Computed values

1. ZrSi2C3 [Imm2]: r2SCAN meta-GGA lowest ω_opt(Γ) (< 0 if imaginary) 177.1 1/cm, direction-averaged lattice contribution to the thermal conductivity at 300 K 43.36 W m⁻¹ K⁻¹, directionally averaged lattice thermal conductivity at 300 K without isotope scattering 47.25 W m⁻¹ K⁻¹